arsenic(III) oxide (space group Pna2₁, orthorhombic) | r2SCAN | Fröhlich coupling constant for holes: 2.20 | large-polaron binding energy E_p (holes): 165.4 meV | clamped-ion dielectric constant ε_∞ for polaron modeling: 3.54 | static dielectric constant used in the polaron calculation: 6.6 | mean longitudinal optical phonon energy ħω_LO: 73 meV